DFT results

Within r2SCAN+rVV10, the reaction GeH4(g) + Cl* → H* + GeH3Cl(g) (exchange with a surface group; the two bonds swap partners) at a surface Ge atom on Ge(110):Cl (lateral cell area of 1.36 nm²) (remark: includes the strain of a crowded layer) is found to have a transition-state interatomic distance of the H–Ge bond made in the reaction of 1.68 Å, a transition-state interatomic distance of the Ge–Cl bond made in the reaction of 2.51 Å, a R(H-Ge) in the transition-state geometry, bond broken of 1.91 Å, a R(Ge-Cl) in the transition-state geometry, bond broken of 2.40 Å and a lower-bound estimate of the transition structure's imaginary frequency of 327 cm^-1.
The reaction PH* → P* + H* (decomposition of an adsorbed fragment; the group's H moves to a surface Ge atom that is two bonds from its site) bridging the two atoms of one dimer (Ge and Ge) on otherwise clean Si(001)-2×1, with its top layer of Ge (2.36 nm² cell) was studied in r2SCAN+rVV10, where its transition-state interatomic distance of the H–Ge bond made in the reaction equals 1.69 Å, its R(P-H) in the transition-state geometry, bond broken equals 2.18 Å and its lower-bound estimate of the transition structure's imaginary frequency equals 682 cm^-1.